Computed values

Within r2SCAN+rVV10, the (112) surface of La3Pd4Al7 (C2/m) is found to have a surface energy of 1.28 J/m^2. a (101̄0)-oriented Fe₂W Laves phase surface was studied in DFT-r2SCAN, where its surface energy equals 2.95 J/m^2. a (211)-oriented RhGdTe surface (Pnma) was studied in r2SCAN+rVV10, where its surface energy equals 0.91 J/m^2. a (010)-oriented GeSiO₄ surface (Cmmm) was studied in DFT-r2SCAN, where its surface energy equals 1.28 J/m^2.